Simulation summary

formula  space group  case  functional  result
GeSiO4  P21  -1.5% uniaxial strain along [100]  PBEsol  conduction-band effective mass 0.56 m_e
palladosilicide (Pd$_{2}$Si)  -  uniaxial strain ε = +2.4% along [1$\bar{1}$00]  r2SCAN  density of states within about 0.2 eV of the Fermi energy 0.201 states/eV per atom; energy difference ΔE with respect to the unstrained lattice 2.340 meV per atom; uniaxial stress (tension positive) 2.330 GPa